compound, system, method, remark, "Ir 4f7/2 core-level binding energy (CLBE, Fermi-level reference, aligned to one measured peak) [eV]", Ir 4f7/2 binding energy shift relative to the substrate peak [eV]
clean Ir(111) surface, "surface Ir atom (bonded to 9 Ir, and to N of the adsorbate; 0.1 Å above the adsorbate-free surface's top heavy atom; one of 3 alike) beside intact adsorbed W(NtBu)2(NMe2)2, coverage 0.63 × 10¹⁴ cm⁻²", RPBE ΔSCF on r2SCAN+rVV10 geometries, "its lab check passed, but had no case like this", 60.67, -0.13